First-principles data

1. orthorhombic ZrTiSi4 (F222, orthorhombic): r2SCAN density of states within about 0.4 eV of the Fermi level 0.322 states/eV per atom
2. trigonal Zr6C5N (P-3m1, trigonal), neutral Zr vacancy (site 1 of 3), 36-site supercell: PBEsol density of states within about 0.4 eV of the Fermi level 0.207 states/eV per atom